At the r²SCAN level, Ba3Al2Si3 [P-62m] shows a field gradient Vzz at Al of 3.59 10²¹ V/m², an asymmetry η of the gradient at Al of 0.00 and a quadrupole coupling of ²⁷Al of 12.74 MHz.